Calculated properties

At the r²SCAN+rVV10, calibrated level, CsFeSe2 (C2/c) (element: Fe) shows a ⁵⁷Fe isomer shift of 0.24 mm/s.